Formula	Symmetry	Method	Remark	Energy of formation [eV/atom]
BaZnPbGa<sub>2</sub>	Imm2, No. 44	PBEsol+D3(BJ)	-	-0.38
In<sub>5</sub>Ga<sub>3</sub>Te<sub>8</sub>	P3m1, No. 156	rSCAN	doubtful: it includes the strain energy of another functional's geometry	-0.44
Ni<sub>3</sub>Cd	I4/mmm, No. 139	BEEF-vdW	doubtful: it includes the strain energy of another functional's geometry	0.15
Mn3Ni2Cu	P3m1	PBEsol	-	0.04